Crystal & Case & Method & Remark & Result \\
\hline
the reaction ScBr3* + Si* → ScBr2* + SiBr* on Sc/Si-terminated ScSi(010) (axes c < a < b) & - & RPBE//rev-vdW-DF2 & this method puts whole depositions too far uphill; an adsorbate has partly split & reaction energy (each species adsorbed separately) 1.62 eV \\
decomposition of surface-bound CHC(O)CC(O)O to surface-bound CC(O)CC(O)O and hydrogen adatom on Ir(100) & - & optB88-vdW//rev-vdW-DF2 & not checked against measurements & reaction energy (each species adsorbed separately) 0.29 eV \\
α-cristobalite SiO2(101) with 4.9 single silanols per nm² & reaction O-Ta(NMe2)4* + OH → O-Ta(NMe2)3(NMeCH2)* + H2O (hydrogen abstraction by a radical; following O-H* + Ta(NMe2)5 → O-Ta(NMe2)4* + HNMe2; the grafted Ta is bonded to one O of the surface), 1.63 nm² cell & r2SCAN+rVV10 & not checked against measurements & reaction energy (from the separated reactants to the separated products) -1.42 eV; reaction energy (from the separated reactants to the adsorbed products, before desorption) -1.68 eV; desorption energy of the gaseous product 0.26 eV \\
otherwise clean Ge(001)-2×1, strained by −1.5% in its plane & reaction GeH3* → GeH2* + H* (decomposition of an adsorbed fragment; the group's H moves to a surface Ge atom that is three or more bonds from its site) at the two atoms of one dimer (Ge-GeH3 and Ge-H), 2.48 nm² cell & r2SCAN+rVV10 & not checked against measurements & reaction energy 0.53 eV; reaction energy (to the product, at the best site found) -0.46 eV \\